Calculated properties

Task: estimate the r2SCAN meta-GGA result for Rb3VO8C (Cm).
Answer: upper limit of the phonon spectrum 1619 cm^-1, frequency of the uppermost LO branch as q → 0 1619 cm^-1, average phonon frequency ⟨ω⟩ 400 cm^-1, Debye temperature from the mean lattice vibrational frequency 768 K, maximum phonon gap 289 cm^-1 and E_ZPE 74.4 meV atom⁻¹

Task: estimate the r²SCAN+rVV10 result for 3R-MoTe2 (R3m).
Answer: upper limit of the phonon spectrum 293 cm^-1, frequency of the uppermost LO branch as q → 0 293 cm^-1, average phonon frequency ⟨ω⟩ 159 cm^-1, Debye temperature from the mean lattice vibrational frequency 305 K, maximum phonon gap 43 cm^-1 and E_ZPE 29.5 meV atom⁻¹

Task: estimate the r2SCAN meta-GGA result for HgAl2Se4 (Fd-3m).
Answer: upper limit of the phonon spectrum 371 cm^-1, average phonon frequency ⟨ω⟩ 169 cm^-1, Debye temperature from the mean lattice vibrational frequency 325 K, maximum phonon gap 17 cm^-1, E_ZPE 31.5 meV atom⁻¹ and c_v at 298 K 0.286 J g⁻¹ K⁻¹

Task: estimate the r2SCAN meta-GGA result for SnMgBa (Pnma) (remark: may be too low, without LO-TO splitting).
Answer: upper limit of the phonon spectrum 221 cm^-1

Task: estimate the r²SCAN+rVV10 result for GaHg2AgSe4 (I-42m) (remark: may be too low, without LO-TO splitting).
Answer: upper limit of the phonon spectrum 247 cm^-1

Task: estimate the r²SCAN+U result for CrPb2F7 (P2_1/c).
Answer: upper limit of the phonon spectrum 582 cm^-1, frequency of the uppermost LO branch as q → 0 582 cm^-1, average phonon frequency ⟨ω⟩ 234 cm^-1, Debye temperature from the mean lattice vibrational frequency 449 K, maximum phonon gap 54 cm^-1 and E_ZPE 43.5 meV atom⁻¹

Task: estimate the r²SCAN+U result for Cs4Co3F10 (P-1).
Answer: upper limit of the phonon spectrum 484 cm^-1, average phonon frequency ⟨ω⟩ 195 cm^-1, Debye temperature from the mean lattice vibrational frequency 373 K, maximum phonon gap 17 cm^-1, E_ZPE 36.2 meV atom⁻¹ and c_v at 298 K 0.429 J g⁻¹ K⁻¹

Experiment gives AlN (wurtzite, P63mc) a zone-centre LO phonon of 917 cm⁻¹ (E1) and a Debye temperature of 1150 K.
Task: estimate the r2SCAN meta-GGA result for 4H-aluminum nitride (P6_3mc).
Answer: upper limit of the phonon spectrum 917 cm^-1, frequency of the uppermost LO branch as q → 0 917 cm^-1, average phonon frequency ⟨ω⟩ 532 cm^-1, Debye temperature from the mean lattice vibrational frequency 1021 K, maximum phonon gap 35 cm^-1 and E_ZPE 99.0 meV atom⁻¹

Task: estimate the r2SCAN meta-GGA result for Ru3Sr2O8 (C2/m).
Answer: upper limit of the phonon spectrum 652 cm^-1, frequency of the uppermost LO branch as q → 0 652 cm^-1, average phonon frequency ⟨ω⟩ 339 cm^-1, Debye temperature from the mean lattice vibrational frequency 651 K, maximum phonon gap 0 cm^-1 and E_ZPE 63.1 meV atom⁻¹

Q: What does r2SCAN meta-GGA give for MnCa2N3 (P-1)?
A: The upper limit of the phonon spectrum is 870 cm^-1, the average phonon frequency ⟨ω⟩ is 357 cm^-1, the Debye temperature from the mean lattice vibrational frequency is 684 K, the maximum phonon gap is 89 cm^-1, the E_ZPE is 66.3 meV atom⁻¹ and the c_v at 298 K is 0.649 J g⁻¹ K⁻¹.

Q: What does r2SCAN meta-GGA give for CdO (F-43m) (remark: may be too low, without LO-TO splitting)?
A: The upper limit of the phonon spectrum is 486 cm^-1.

Task: estimate the r2SCAN meta-GGA result for HoSeO3Cl (Pnma).
Answer: upper limit of the phonon spectrum 911 cm^-1, frequency of the uppermost LO branch as q → 0 911 cm^-1, average phonon frequency ⟨ω⟩ 306 cm^-1, Debye temperature from the mean lattice vibrational frequency 588 K, maximum phonon gap 98 cm^-1 and E_ZPE 57.0 meV atom⁻¹

Task: estimate the r2SCAN meta-GGA result for BaCu(CO3)F2 (P63/m).
Answer: upper limit of the phonon spectrum 1507 cm^-1, frequency of the uppermost LO branch as q → 0 1507 cm^-1, average phonon frequency ⟨ω⟩ 420 cm^-1, Debye temperature from the mean lattice vibrational frequency 806 K, maximum phonon gap 327 cm^-1 and E_ZPE 78.2 meV atom⁻¹

Q: What does r2SCAN meta-GGA give for ordered Mg0.2Cd0.8O (I4/mmm) (remark: has imaginary modes)?
A: The upper limit of the phonon spectrum is 613 cm^-1 and the frequency of the uppermost LO branch as q → 0 is 613 cm^-1.

Q: What does r2SCAN meta-GGA give for Al5Co4Fe (P4/mmm)?
A: The upper limit of the phonon spectrum is 432 cm^-1, the average phonon frequency ⟨ω⟩ is 277 cm^-1, the Debye temperature from the mean lattice vibrational frequency is 532 K, the maximum phonon gap is 12 cm^-1, the E_ZPE is 51.6 meV atom⁻¹ and the c_v at 298 K is 0.500 J g⁻¹ K⁻¹.

Task: estimate the r2SCAN meta-GGA result for Sc3PdAg3O8 (C2/m).
Answer: upper limit of the phonon spectrum 643 cm^-1, frequency of the uppermost LO branch as q → 0 643 cm^-1, average phonon frequency ⟨ω⟩ 328 cm^-1, Debye temperature from the mean lattice vibrational frequency 629 K, maximum phonon gap 0 cm^-1 and E_ZPE 61.0 meV atom⁻¹

Task: estimate the r2SCAN meta-GGA result for tetragonal Nb5Ge3.
Answer: upper limit of the phonon spectrum 319 cm^-1, average phonon frequency ⟨ω⟩ 193 cm^-1, Debye temperature from the mean lattice vibrational frequency 370 K, maximum phonon gap 0 cm^-1, E_ZPE 35.9 meV atom⁻¹ and c_v at 298 K 0.271 J g⁻¹ K⁻¹

Q: What does r2SCAN meta-GGA give for gadolinium iridate (Fd-3m) (remark: may be too low, without LO-TO splitting)?
A: The upper limit of the phonon spectrum is 659 cm^-1.

Q: What does r²SCAN+U give for K2Fe(SO4)F3 (Pbcn)?
A: The upper limit of the phonon spectrum is 1265 cm^-1, the frequency of the uppermost LO branch as q → 0 is 1265 cm^-1, the average phonon frequency ⟨ω⟩ is 365 cm^-1, the Debye temperature from the mean lattice vibrational frequency is 699 K, the maximum phonon gap is 294 cm^-1 and the E_ZPE is 67.8 meV atom⁻¹.

Task: estimate the r²SCAN+U result for MnAg3F8 (R-3) (remark: may be too low, without LO-TO splitting).
Answer: upper limit of the phonon spectrum 589 cm^-1

Task: estimate the r2SCAN meta-GGA result for TaInPdO6 (P4_2nm).
Answer: upper limit of the phonon spectrum 806 cm^-1, average phonon frequency ⟨ω⟩ 375 cm^-1, Debye temperature from the mean lattice vibrational frequency 719 K, maximum phonon gap 54 cm^-1, E_ZPE 69.7 meV atom⁻¹ and c_v at 298 K 0.337 J g⁻¹ K⁻¹

Q: What does r2SCAN meta-GGA give for HgCd2O3 (Imm2) (remark: may be too low, without LO-TO splitting)?
A: The upper limit of the phonon spectrum is 466 cm^-1.

Q: What does r2SCAN meta-GGA give for ordered Ba0.75Sr0.25MgF4 (Cm)?
A: The upper limit of the phonon spectrum is 577 cm^-1, the frequency of the uppermost LO branch as q → 0 is 577 cm^-1, the average phonon frequency ⟨ω⟩ is 256 cm^-1, the Debye temperature from the mean lattice vibrational frequency is 491 K, the maximum phonon gap is 0 cm^-1 and the E_ZPE is 47.6 meV atom⁻¹.

Task: estimate the r2SCAN meta-GGA result for AlGaO3 (Pna2_1).
Answer: upper limit of the phonon spectrum 882 cm^-1, frequency of the uppermost LO branch as q → 0 882 cm^-1, average phonon frequency ⟨ω⟩ 440 cm^-1, Debye temperature from the mean lattice vibrational frequency 845 K, maximum phonon gap 0 cm^-1 and E_ZPE 81.9 meV atom⁻¹